First-principles data

Ti2GeSi3 (space group #20), (131) surface plane
functional: r²SCAN
surface formation energy: 1.69 J/m²

C10H2F3 (space group Amm2), (100) surface
functional: r²SCAN
surface formation energy: 0.12 J/m²

AlTiN2 (space group R-3m), (10-14) surface
functional: r²SCAN
surface formation energy: 1.51 J/m²

Mo3C2 (space group R-3c), (11-23) surface
functional: r²SCAN
surface formation energy: 2.44 J/m²

CaAg4Al8Si (space group P4mm), (113) surface
functional: r²SCAN
surface formation energy: 1.13 J/m²

Ag2WO4 (space group Pnnm), (011) surface
functional: r²SCAN
surface formation energy: 0.36 J/m²

SbNOF6 (space group #1), (10-1) surface plane
functional: r2SCAN+rVV10
surface formation energy: 0.18 J/m²

Ga4CuSc (space group #139), (116) surface plane
functional: GGA-PBEsol
surface formation energy: 0.99 J/m²

CrLa3S6 (space group #58), (110) surface plane
functional: r²SCAN
remark: may be polar
surface formation energy: 0.84 J/m²

SnTiO4 (space group #61), (410) surface plane
functional: r²SCAN
surface formation energy: 1.20 J/m²

CdCu2SiS4 (space group #26), (230) surface plane
functional: r²SCAN
remark: perhaps lowered by a distortion
surface formation energy: 0.52 J/m²

B6TeO12 (space group #58), (110) surface plane
functional: r²SCAN
surface formation energy: 0.69 J/m²

WPb2O5 (space group #12), (20-1) surface plane
functional: r2SCAN+U
surface formation energy: 0.38 J/m²

LaAl2Si2 (space group P-3m1), (01-11) surface
functional: r²SCAN
surface formation energy: 0.79 J/m²

Co2CaSiO6 (space group #12), (001) surface plane, no spin
functional: r2SCAN+rVV10
surface formation energy: 1.50 J/m²

CsIn2Sb2 (space group P-3m1), (10-12) surface
functional: r2SCAN+rVV10
remark: perhaps lowered by a distortion
surface formation energy: 0.37 J/m²

NiPt4S5 (space group P42/mmc), (001) surface, no spin
functional: r²SCAN
surface formation energy: 0.88 J/m²

BiSnCs (space group #62), (001) surface plane
functional: r²SCAN
surface formation energy: 0.14 J/m²

ZrSrO3 (space group #62), (101) surface plane
functional: r²SCAN
surface formation energy: 1.26 J/m²

InAs2Se6 (space group #15), (001) surface plane
functional: r2SCAN+rVV10
surface formation energy: 0.15 J/m²

Pd7Zn8 (space group Immm), (001) surface
functional: r²SCAN
surface formation energy: 1.09 J/m²

LiCoBeSi (space group F-43m), (331) surface, no spin
functional: r²SCAN
surface formation energy: 1.39 J/m²

Ca7C3N6F8 (space group #166), (0001) surface plane
functional: r²SCAN
surface formation energy: 0.44 J/m²

Sn3PtSe4S4 (space group #166), (0001) surface plane
functional: r2SCAN+rVV10
surface formation energy: 0.14 J/m²